First-principles data

Task: estimate the HSE result for Mo2 Ni1 Pt1 (Pmm2) (at 2 GPa).
Answer: N(E) within ~0.2 eV of E_F 0.508 states/eV per atom and mean Fermi speed 5.018 10⁵ m/s

Q: What does DFT-LDA give for Nb6MoPd (Cmmm) (at 6 GPa)?
A: The N(E) within ~0.2 eV of E_F is 0.796 states/eV per atom.

Task: estimate the GGA-PBEsol result for Au3 Ga6 Pd1 (P3m1).
Answer: N(E) within ~0.2 eV of E_F 0.319 states/eV per atom

Q: What does r²SCAN-L give for Al1 Pd2 Pt1 (Fmmm) (uniaxial strain ∥ [100]: +2%)?
A: The N(E) within ~0.2 eV of E_F is 0.529 states/eV per atom.

Task: estimate the HSE result for Co1 Sn1 (Pm3̄m).
Answer: N(E) within ~0.2 eV of E_F 0.287 states/eV per atom, spin polarisation in the vicinity of the Fermi level 28.58 % and highest spin magnetic moment among all atomic sites 1.284 Bohr magnetons

Q: What does vdW-DF3-opt1 give for Pt4 Ru5 (I4/mmm) (uniaxial strain ∥ [110]: +3%)?
A: The N(E) within ~0.2 eV of E_F is 0.908 states/eV per atom, the energy difference ΔE with respect to the unstrained lattice is 13.46 meV atom⁻¹ and the uniaxial stress (+ tensile, − compressive) is 10.36 GPa.

Q: What does HSE give for In1 Te2 (P3̄m1) ((101̄0) in-plane biaxial strain of +1%)?
A: The N(E) within ~0.2 eV of E_F is 0.516 states/eV per atom and the mean Fermi speed is 8.020 10⁵ m/s.

Task: estimate the HSE12+SOC result for Al3 Ca2 Ga5 (Pm).
Answer: N(E) within ~0.2 eV of E_F 0.131 states/eV per atom